Calculated properties

DFT-r2SCAN gives Nb1 Ni2 Rh1 (space group P4/mmm) a bulk modulus B0 of 242 GPa. PET-OMat-S (machine-learned potential) predicts that Au1 Ca1 Ga1 Zn2 (space group I4mm) has a bulk modulus B0 of 64 GPa. DFT-r2SCAN gives Cd1 Cu2 S2 Se2 Si1 (space group Fmm2) a bulk modulus B0 of 73 GPa. DFT (LDA) gives Al2 Ca1 (space group R3̄m) (remark: doubtful: it relaxed to a cell whose proportions differ from the given one's by over 8%) a bulk modulus B0 of 43 GPa. When Al2 Ca1 (Fd-3m) is measured, the bulk modulus is 47 GPa.